First-principles data

Formula & System & Functional & Remark & Initial-state O 1s binding-energy shift (relative to its element's mean in the defect-free film) [eV] & Initial-state O 1s binding-energy shift (relative to the same atom without the defect) [eV] \\
\hline
amorphous InGaZnO4 of low density (5.24 g/cm³) & O atom (bonded to 2 In, 1 Ga and 1 Zn; 2.63 Å from the defect) at interstitial H (charge +1; as a hydroxyl; nearest metals Zn at 2.4 Å, In at 2.6 Å, Zn at 2.6 Å, Zn at 2.8 Å and In at 2.9 Å) & DFT-r2SCAN & not checked against measurements; a learned potential made the glass; without the cell's charged background, about 0.2 eV higher per unit of positive charge; with the core hole its sign may differ & 0.19 & 0.10 \\